With DFT-r2SCAN, we obtain for Sr4Au3Sb in I4/mmm (+2% biaxial strain in the (001) plane, other dimensions held) an average DOS within approximately ±0.2 eV of the Fermi level of 0.542 states/eV per atom, a total energy per atom referenced to zero strain of 6.866 meV/atom and an average in-plane stress (σ<sub>xx</sub> + σ<sub>yy</sub>)/2 (tensile > 0) of 1.784 GPa.
Calculations on C<sub>2</sub>H<sub>8</sub>ZnN<sub>2</sub>O<sub>4</sub>Te<sub>2</sub> in P2<sub>1</sub>/c (pressurized to 8 GPa) with rVV10 (remark: doubtful: the cell isn't fully relaxed) yield a hole conductivity effective mass (directional harmonic mean) of 0.843 m0.
With PBE0, we obtain for Ca2B2SiO7 in P-421m a calculated E<sub>g</sub>^dir of 8.574 eV.
With PBE0, we obtain for LiRhSe2 in P-3m1 (at 8 GPa) a calculated E<sub>g</sub>^dir of 2.210 eV.
Calculations on CoGa<sub>2</sub>O<sub>6</sub> in Pnnm (moments aligned ferromagnetically) with DFT-PBEsol yield an average volume per atom of 10.1 Å³ per atom.
With PET-OMat-S (machine-learned potential), we obtain for In2Al3As3Sb2 in Imm2 (+0.5% biaxial strain in the (001) plane) a total energy per atom referenced to zero strain of 0.322 meV/atom and an average in-plane stress (σ<sub>xx</sub> + σ<sub>yy</sub>)/2 (tensile > 0) of 0.362 GPa.
Calculations on In5AlP6 in Pm (on the lattice of In5AlAs6) with DFT-HSE06 yield a calculated E<sub>g</sub>^dir of 1.095 eV.
Calculations on CdHfO<sub>3</sub> in R-3 (pressurized to 6 GPa) with PET-OMat-S (machine-learned potential) yield an average volume per atom of 13.0 Å³ per atom.
With PET-MAD-S 1.6 (machine-learned potential), we obtain for monoclinic Ba<sub>2</sub>BiTaO<sub>6</sub> (+0.75% [001] uniaxial strain) an average volume per atom of 15.8 Å³ per atom.
With rVV10, we obtain for L12 PtCu<sub>3</sub> a calculated bandgap of 0.00 eV. Experiment gives PtCu3 (Pm-3m) a band gap of 0 eV (ordered L1_2, metallic, no gap).
With optB86b-vdW+SOC, we obtain for UCo<sub>4</sub>Pb in F-43m an average DOS within approximately ±0.2 eV of the Fermi level of 1.161 states/eV per atom.
With HISS, we obtain for C10H4Br4N2 in Cc (at 2 GPa) a calculated bandgap of 4.38 eV.
With r²SCAN+rVV10, we obtain for C<sub>10</sub>H<sub>4</sub>F<sub>2</sub>O<sub>2</sub>Se in Pnma a calculated E<sub>g</sub>^dir of 3.538 eV.
With EV93, we obtain for FeZn<sub>6</sub> in Fm-3m (+3% equibiaxial strain in (111), other strain components zero) (remark: doubtful) a maximum local spin moment of 1.774 Bohr magnetons.
Calculations on Li<sub>2</sub>Ti<sub>7</sub>Nb<sub>6</sub>O<sub>30</sub> in P3 (-4.5% [1-100] uniaxial strain) with LAK yield an electron effective mass of 3.23 m0.
With r²SCAN+D3(BJ), we obtain for HfTi4S10 in P-3m1 (-1.5% biaxial strain in the (0001) plane) an average volume per atom of 19.2 Å³ per atom.